{"formula": "rock-salt MgS", "sg": "Fm-3m", "case": "Dy on Mg's site, in the growth that favours it most", "xc": "r2SCAN with HSE06 band edges", "remark": "further charges may be stable", "formation energy with Fermi level in mid gap [eV]": -0.56}
{"formula": "monoclinic Zr₂SeS₃", "sg": "C2/m", "case": "Seᵢ, at the chemical potential limit most favorable to the defect", "xc": "r2SCAN+rVV10 with HSE06 band edges", "remark": "further charges may be stable", "formation energy with Fermi level in mid gap [eV]": 1.46}
{"formula": "cubic Mg₆TiO₈", "sg": "Fm3̄m", "case": "Tiᵢ, at the chemical potential limit most favorable to the defect", "xc": "r2SCAN with HSE06 band edges", "formation energy with Fermi level in mid gap [eV]": -4.21}
{"formula": "orthorhombic Cd₂ZnSe₃", "sg": "Imm2", "case": "V_Se, 2b site (0, 0.5, 0.72), under growth conditions most favorable to the defect", "xc": "r2SCAN+rVV10 with HSE06 band edges", "formation energy with Fermi level in mid gap [eV]": 1.50}